Simulation summary

PBE0-D3(BJ)//ωB97X-D3(BJ) predicts that gaseous TeO3 (name: tellurium trioxide) (remark: this method's mean absolute error is over its lab check's limit) has an AEA of 3.89 eV. HSE06 on r2SCAN geometries predicts that the Lomer edge dislocation in cubic boron phosphide in F-43m (Burgers vector 1/2⟨110⟩, line along ⟨110⟩, glide plane (001), core structure: 5/7 ring, dipole array with cores 15 Å apart) (remark: not checked against measurements; the crystal between the cell's cores is strongly sheared) has a dislocation line energy (core + elastic), average of the B and P cores of 1.997 eV/Å. one-shot HSE06 on r2SCAN+rVV10 orbitals and geometries predicts that a freestanding (010)-oriented monoclinic HfO2 (P21/c) thin film with a thickness of 6 cation layers (adsorbate density 2 NH3/26 Å² on each face) (remark: not checked against measurements; sensitive to the arrangement of H; the k-mesh can miss a band edge) has an energy from the valence band maximum to the vacuum level (average of both surfaces) of 5.33 eV, an average electron affinity (EA) of the top and bottom surfaces of 0.65 eV and a calculated Eg (counting any surface states) of 4.7 eV. ωB97M-V//ωB97X-D3(BJ) predicts that the gas-phase dissociation AlH3(C2H4)⁻ → AlH3⁻ + C2H4 (remark: not checked against measurements) has a dissociation energy D_0 of 0.89 eV. r2SCAN gives Ni interstitial in a-Si3N4 (q = 0, average of the lowest-energy sites of the cells) (remark: not checked against measurements; a learned potential made the glass; the guest binds to a flaw of the glass in some cells) a solution energy relative to bulk Ni of 0.99 eV and an E_sol vs. isolated Ni atom of -3.60 eV. HSE06-D3(BJ)//r2SCAN+rVV10 predicts that the reaction GaI3* → Ga vacancy + GaI3(g) at a top Ga atom (originally bonded to 3 F and 2 O) on fluorine-passivated β-Ga2O3(010) with 11.6 fluorine atoms per nm² (periodic surface cell, 1.37 nm² in area) (remark: not checked against measurements; a state may be metastable; the surface is metastable, as it has a lower form) has an E_des of the etch product of 3.66 eV. PBEsol + Boltzmann transport with a constant relaxation time predicts that cubic OsAl in Pm-3m (r²SCAN geometry) (remark: the same calculation in r2SCAN missed its lab check on Hall coefficients for a constant mean free path) has a weak-field ordinary Hall coefficient at 295 K of 1.49 ×10⁻¹⁰ m³/C. r2SCAN gives P at an interstitial site in tetragonal copper dialuminide in I4/mcm (PH3 and H2 partial pressures of 1 bar each, compound formation neglected) (remark: not checked against measurements) a log10 of the equilibrium concentration of dissolved P in atoms per host atom at 100 °C of -13.3, a log10 of the equilibrium concentration of dissolved P in atoms per host atom at 400 °C of -6.9 and a log10 of the equilibrium concentration of dissolved P in atoms per host atom at 800 °C of -3.8. harmonic transition-state theory on rev-vdW-DF2 gives the reaction hfac* + O* → CF3C(O)CC(CF3)O* + OH* on Rh(111) (hfac: hexafluoroacetylacetonate) (remark: this method missed its lab check on barriers) a log10 of the forward rate constant in site⁻¹ s⁻¹ at 200 °C and unit coverages of -0.4, a log10 of the forward rate constant in site⁻¹ s⁻¹ at 300 °C and unit coverages of 2.1, a log10 of the forward rate constant in site⁻¹ s⁻¹ at 400 °C and unit coverages of 3.8 and a log10(k_rev/s⁻¹) at 300 °C, per site at unit coverages of 5.1. PBE0-D3(BJ)//ωB97X-D3(BJ) predicts that the gas-phase dissociation Ru(C2Me2)(CO)4 → Ru(C2Me2)(CO)3 + CO (C2Me2: 2-butyne) (remark: not checked against measurements) has a ΔE_diss(0 K) of 0.93 eV. HSE06 (relaxed in HSE06) predicts that H at an interstitial site in amorphous InGaZnO4 formed by cooling at 3 K/ps (structure 4, 168 atoms per cell) (remark: a learned potential made the glass; the activation energy is too high, to judge by measurements) has a long-range diffusion barrier relative to the most stable site, q = +1 of 1.25 eV. a collision-limit estimate on PBE0-D3(BJ) predicts that the gas-phase reaction WCl5(NHMe2) → WCl5 + HNMe2 (remark: not checked against measurements; spin-orbit coupling is treated only roughly) has a log10 of the upper limit to the high-pressure-limit rate constant (s⁻¹) at 200 °C of 5.0, a log10 of the upper limit to the high-pressure-limit rate constant (s⁻¹) at 300 °C of 7.3 and a log10 of the upper limit to the high-pressure-limit rate constant (s⁻¹) at 400 °C of 8.9. PBEsol gives ZrO2 in the tetragonal P42/nmc structure with Nb replacing 6.25% of the cations and N replacing 3.12% of the anions (σ = 0, single SQS configuration, Zr30Nb2O62N2) (remark: not checked against measurements) a shortest edge length of the pseudo-cubic unit cell of 5.066 angstrom, an intermediate pseudocubic lattice parameter of 5.068 angstrom and a long-axis lattice parameter of the pseudocubic cell of 5.182 angstrom. PBEsol predicts that antimony-doped ZrO2 in the polar Pca2_1 phase, Sb on 12.5% of cation sites with compensating V_O on 3.12% of O sites (unstressed, one Zr28Sb4O62 special quasi-random structure, single-domain, long axis labelled 1, positive 3 along the polarization relative to the fluorite parent phase) (remark: not checked against measurements; functionals disagree widely) has a d33,f (clamped film, along c) of -7.12 pm/V. scalar-relativistic r2SCAN predicts that a neutral Ni atom interacting with a neutral Cs atom in vacuum (lowest-energy electronic solution found, classical scattering integral over the repulsive part of the pair potential, energy as ECM) (remark: not checked against measurements) has an elastic momentum-transfer cross section Qm at 100 eV of 4.25 Å², an elastic momentum-transfer cross section Qm at 300 eV of 2.76 Å², an elastic momentum-transfer cross section Qm at 1000 eV of 1.56 Å² and an elastic momentum-transfer cross section Qm at 3000 eV of 0.828 Å². r2SCAN+rVV10 predicts that the etch step Br2(g) → Br (held as an anion, near the surface but with no covalent bond to it) + Br (on 3 Mo) (Br2 breaking its Br-Br bond) on monolayer MoS2, with one top S in 16 missing (1.40 nm² cell) (remark: its k-points omit Γ, so the gap may be too wide) has a position of the slab's highest filled level prior to reaction, with the vacuum level set to zero of -6.07 eV and a pre-reaction lowest unoccupied energy level of the slab with respect to vacuum of -4.85 eV. r2SCAN+rVV10 predicts that O-deficient, Ga-doped monoclinic Hf0.5Zr0.5O2 (P21/c), 6.25% of cation sites holding Ga and 1.56% of O sites empty for charge neutrality (coherent with the (111) plane of the polar phase at -2% biaxial strain, in its own most stable orientation, one SQS supercell (Hf15Zr15Ga2O63)) (remark: not checked against measurements; the monoclinic phase is strongly distorted) has a ⟨ε^S⟩, static relative permittivity of 22.5, a strain-clamped static permittivity along the film normal, long axis at ~55° and twofold axis at ~55° to the normal, normal within its acute angle of 20.0, an ε∞ (mean) of 4.67, a smallest principal component of the clamped static dielectric tensor of 16.2, an intermediate principal static dielectric constant (strain-clamped) of 22.0 and a largest principal static dielectric constant at fixed strain of 29.3. ωB97M-V//ωB97X-D3(BJ) gives the gas-phase reaction AlCl2(NH2)⁻ → AlCl(NH2) + Cl⁻ (remark: not checked against measurements) a dissociation energy D_0 of 2.10 eV. LAK on r2SCAN geometries gives an O atom (neighbours Zn at 1.90 Å (which has 4 O), Zn at 2.05 Å (4 O), In at 2.14 Å (6 O); 2.98 Å from the defect) at an O vacancy (charge +2; the missing O was bonded to 1 In, 1 Ga and 1 Zn; nearest metals Zn at 2.3 Å, Ga at 2.7 Å, In at 3.0 Å, In at 3.1 Å and Ga at 3.4 Å) in amorphous In-Ga-Zn oxide (In:Ga:Zn = 2:1:2) (remark: such values missed their lab check; a learned potential made the glass) a nuclear quadrupole coupling constant C_Q of ¹⁷O of -2.79 MHz and a quadrupolar asymmetry parameter ηQ of 0.76. HSE06 on r2SCAN geometries predicts that a Zn atom (bonded to 5 O; 3.56 Å from the defect) at an O vacancy (charge 0; the missing O was bonded to 2 In, 1 Ga and 1 Zn; nearest metals Ga at 1.5 Å, In at 1.9 Å, Zn at 2.0 Å, In at 2.6 Å and Ga at 3.0 Å) in a-InGaZnO (In:Ga:Zn = 3:1:2) (remark: such values missed their lab check; a learned potential made the glass; the sign means little, as η is near 1) has a C_Q (e²qQ/h) of ⁶⁷Zn of 13.0 MHz. LAK on r2SCAN geometries gives an O atom (bonded to 3 In; 3.28 Å from the defect) at an O vacancy (charge 0; the missing O was bonded to 3 In; nearest metals In at 1.7 Å, In at 1.9 Å, In at 2.3 Å, In at 3.1 Å and Ga at 3.3 Å) in amorphous In-Ga-Zn oxide (In:Ga:Zn = 2:1:1) (remark: such values missed their lab check; a learned potential made the glass) a nuclear quadrupole coupling constant C_Q of ¹⁷O of 3.28 MHz. CCSD(T)//ωB97X-D3(BJ) gives the gas-phase ion-pair formation e⁻ + Si(NMe2)2 → Si(NMe2)⁺ + NMe2⁻ + e⁻ (remark: not checked against measurements) a thermochemical threshold at 0 K of 9.48 eV. HSE06 ΔSCF on r2SCAN+rVV10 geometries predicts that an O atom (in C2H6GaO3; bonded to O and C) of the adsorbed product of the step O-GaMe2* + O3 → O-GaMe(CH2-OOOH)* (earlier: GaMe3 binds at O-H and loses Me as CH4) on α-cristobalite SiO2(101) slab with single (Q3) silanols at a coverage of 4.9 nm⁻² (coverage 0.61 × 10¹⁴ cm⁻²) (remark: not checked against measurements; the product may have lower forms) has an O 1s binding energy shift relative to O bonded to O in gas-phase O3 of -2.48 eV. CCSD(T)//ωB97X-D3(BJ) gives the gas-phase dissociative ionization e⁻ + SiMe2(nBu) → SiMe(nBu)⁺ + CH3 + 2 e⁻ (remark: not checked against measurements) a thermochemical threshold at 0 K of 9.91 eV. TASK on r2SCAN+rVV10 geometries gives the TiN/o-Hf0.5Zr0.5O2/TiN stack in short circuit ((001)-oriented Pca2_1 film, Ti-terminated (111) electrodes) (8 cation planes thick, ordered alloy, rock-salt TiN strained to fit the film, abrupt single-domain model, polarization counted from cubic fluorite, with 1/6 O removed for each outermost cation at its top interface, polarized toward the top interface) (remark: not checked against measurements; a band edge is near the Fermi level in r2SCAN+rVV10, so carriers may spill into the film) an out-of-plane electric field Ez inside the film (negative if antiparallel to P) of -4.3 MV/cm. rev-vdW-DF2 gives the band of the antisymmetric deformation of CH3 bonded to N (the lower in wavenumber of 2 such; 2 modes per cell) at the reacting site after the step Hf(NMe2)4 → Hf(NMe2)3* + NMe2* on bare Ru(0001) (1.0 nm² cell) (remark: not checked against measurements; the product may have lower forms) an IR band intensity per simulation cell (electric field along the surface normal) of 0.6 km/mol. r2SCAN ΔSCF on r2SCAN+rVV10 geometries gives a surface Mg atom (bonded to 5 O, and to O of the adsorbate; 1.1 Å below the adsorbate-free surface's top heavy atom; one of 3 alike) beside the adsorbed product of the step OH* + CF3COOH → O2CCF3* + H2O on hydroxylated MgO(111), with 13.1 bridging OH per nm² (coverage 1.09 per nm²) (remark: its lab check passed, but had no case like this; its calibration, in a metal, may not carry over; the product may have lower forms) a Mg 2p3/2 core ionization energy (relative to the vacuum level of the surface with no adsorbate, calibrated using one experimental peak) of 51.93 eV. LAK ΔSCF on r2SCAN geometries predicts that a Zr atom (bonded to 6 O at 2.06 to 2.38 Å; 2.1 Å from the defect's centre; 2.8 Å into the orthorhombic Hf0.5Zr0.5O2 from the electrode's outer plane that the polarization points away from) at an O vacancy (3.8 Å into the orthorhombic Hf0.5Zr0.5O2 from the electrode's outer plane that the polarization points away from) in a stack of TiN(111)/o-Hf0.5Zr0.5O2/TiN(111) heterostructure with extra O at an areal density of 5.6 nm⁻² (remark: atoms' shifts narrowly missed their lab check; one small model of the interface; the oxide has a head-to-head domain wall; a final state screened by an electron from the metal, up to 1 eV under the poorly screened one; the oxide's binding energies are probably too high) has a Zr 3d XPS binding energy difference (solid vs. Fermi level minus gas-phase ZrF4 vs. vacuum level) of -9.31 eV. scalar-relativistic CCSD(T) gives a neutral Mg atom interacting with a neutral W atom in vacuum (unrestricted formalism, lowest electronic state obtained) (remark: unlike r2SCAN's) a net number of unpaired electrons at 1.1 Å of 4. ωB97M-V//ωB97X-D3(BJ) gives gas-phase CH2⁺ formation via e⁻ + CF3CH2 → CF3 + CH2⁺ + 2e⁻ (parent molecule: 2,2,2-trifluoroethyl radical) (remark: not checked against measurements) a thermochemical threshold at 0 K of 14.92 eV. optB88-vdW//rev-vdW-DF2 predicts that SiBr2Cl* → SiBrCl* + Br* on the Si-terminated NbSi2(10-12) surface (remark: not checked against measurements) has a ΔrE for separately adsorbed species of -0.34 eV. HSE06 gives the Si-H pair (Si(N)–H(i)) in β-silicon nitride in P63/m (charge -1, spin 1/2, on the N site with 3 Si at a mean 1.74 Å, about C1 symmetry, nucleus: N with 3 Si at 1.71 to 1.77 Å, 3.26 Å from the atom with the most spin) (remark: this charge is never the stable one) a principal component of A(¹⁴N) with the smallest absolute value of 13.1 MHz, a principal component of A(¹⁴N) with the second-largest magnitude of 13.2 MHz, a principal ¹⁴N hyperfine coupling constant of largest magnitude of 16.7 MHz and a core-polarization correction to the ¹⁴N Fermi-contact hyperfine coupling of -0.82 MHz.